DFT results

Cs<sub>2</sub>RbCl<sub>3</sub> in No. 164; r2SCAN+rVV10; E<sub>f</sub>: -2.31 eV per atom
La<sub>2</sub>Rh<sub>9</sub>B<sub>6</sub> in No. 191; r²SCAN; E<sub>f</sub>: -0.71 eV per atom
Li<sub>10</sub>Fe<sub>2</sub>N<sub>7</sub> in No. 1; r²SCAN; E<sub>f</sub>: -0.45 eV per atom
MgZrCu<sub>2</sub> in No. 225; GGA-PBE; E<sub>f</sub>: -0.19 eV per atom